First-principles data

r²SCAN+rVV10 gives a Ba2TeO5(10-1) slab (#15) (different surface termination) (remark: may be polar) a surface energy of 1.27 J/m².

r2SCAN gives a W5Ge3(101) slab (#140) a surface energy of 1.56 J/m².